PET-OMat-S (machine-learned potential) gives 4H-carborundum ((0001) biaxial strain, ε∥ = +2%, ε⊥ = 0) an E_strained − E_unstrained of 14.60 meV per atom and an average in-plane stress (tensile positive) of 10.62 GPa.

PET-OMat-S (machine-learned potential) predicts that NbTiBa2O6 (P4/mmm, No. 123) (ε_biax = -2% in the (001) plane) has an atomic volume of 13 Å3/atom.

PBEsol predicts that ordered Ga1.5Al0.5NAs (Cmm2, No. 35) (ε_biax = -0.5% in the (001) plane) has an electronic density of states near the Fermi level (within about 0.2 eV) of 0.143 states/eV per atom, an E_strained − E_unstrained of 0.358 meV per atom and an average in-plane stress (tensile positive) of -0.626 GPa.

SevenNet-0+D3(BJ) (machine-learned potential) predicts that Zn2NCl (P3m1, No. 156) (ε_biax = +3% in the (0001) plane) (remark: without LO-TO splitting) has a highest phonon wavenumber at q = 0 (without LO–TO splitting) of 549 cm⁻¹.

PBE predicts that Pt3Cd3SnSb (Pm) (+1% biaxial strain in the (100) plane) has a unit-cell parameter a of 6.603 Å, a b lattice parameter of 3.827 Å, a unit-cell parameter c of 6.829 Å, a volumetric mass density of 11.21 g/cc, a ⟨dNN⟩ of 2.730 Å and a smallest first-neighbour distance of tin of 2.631 Å.

PBEsol gives rock-salt hafnium(IV) carbide (Fm-3m, No. 225) ((001) biaxial strain, ε∥ = +1%, ε⊥ = 0) an electronic density of states near the Fermi level (within about 0.2 eV) of 0.144 states/eV per atom, an E_strained − E_unstrained of 4.772 meV per atom and an average in-plane stress (tensile positive) of 6.171 GPa.

PBEsol predicts that Al4TaTi (Imma, No. 74) (+1.5% uniaxial strain parallel to [010]) has a unit-cell parameter a of 3.913 Å, a b lattice parameter of 3.992 Å, a unit-cell parameter c of 24.26 Å, a volumetric mass density of 5.901 g/cc, a ⟨dNN⟩ of 2.711 Å and a smallest first-neighbour distance of aluminum of 2.690 Å.

PBE gives MoHfN2 (P-6m2, No. 187) (-1% uniaxial strain parallel to [1-100]) an atomic volume of 11 Å3/atom.

PBEsol+D3 gives NaOH (Pbcm) an E − E(Cmcm) of -18.79 meV per atom.

LDA predicts that InBNP (P-6m2, No. 187) has an atomic volume of 16 Å3/atom.

PET-OMat-S (machine-learned potential) gives Cr2Te3 (dichromium tritelluride) (R-3, No. 148) a ΔHf of -0.2 eV/atom.

PBEsol gives tetragonal tungsten silicide (I4/mmm, No. 139) ((001) biaxial strain, ε∥ = -1.5%, ε⊥ = 0) a ⟨dNN⟩ of 2.582 Å, a smallest first-neighbour distance of tungsten of 2.582 Å and a distance from W to its farthest first-shell neighbor of 2.611 Å.